Simulation summary

ωB97X-D3(BJ) gives gaseous InCl2(NMe3) (name: dichloro(trimethylamine)indium) a zero-point energy of 3.431 eV. ωB97X-D3(BJ) gives gaseous GaMe2(CH2Ph)⁺ (doublet, cation of: (benzyl)dimethylgallium) a zero-point energy of 5.188 eV. ωB97X-D3(BJ) gives gaseous B(NMe2) (name: (dimethylamido)boron) a zero-point energy of 2.297 eV. ωB97X-D3(BJ) gives gaseous C6H5I⁻ (doublet, anion of: iodobenzene) a zero-point energy of 2.380 eV. ωB97X-D3(BJ) predicts that gaseous MoCpH2 (name: (cyclopentadienyl)dihydridomolybdenum) has a zero-point energy of 2.601 eV. ωB97X-D3(BJ) gives gaseous AlH2(SiH3)⁺ (doublet, cation of: dihydrido(silyl)aluminium) a zero-point energy of 0.969 eV, a lowest harmonic wavenumber of 45 cm-1 and a highest harmonic wavenumber of 2323 cm-1. ωB97X-D3(BJ) predicts that gaseous ZrCl(OH)2 (name: chlorodihydroxozirconium) has a zero-point energy of 0.709 eV, a lowest harmonic wavenumber of 69 cm-1 and a highest harmonic wavenumber of 4006 cm-1. ωB97X-D3(BJ) gives gaseous TaCl4(OSiH3) (name: tetrachloro(siloxo)tantalum) a zero-point energy of 0.958 eV.